Calculated properties

Within transition-state theory on HSE06-D3(BJ)//r2SCAN+rVV10, tricarbonyl(trimethylenemethane)ruthenium adsorbed on a full inhibitor layer of trimethoxy(propyl)silane (bound by Si(nPr)(OMe)3 + H* → SiC5H13O2* + CH4O; 2.8 per nm²), less one molecule per cell, on amorphous SiO2 with 4.1 OH per nm² (1.45 nm² cell, gas at 10 Pa) (remark: not checked against measurements; one patch of a glass that a learned potential made; the slab has a lower form; with estimated vibrations) is found to have a log10(equilibrium coverage) of the molecularly adsorbed species at 250 °C, as a fraction of sites and with reactions neglected of -6.3.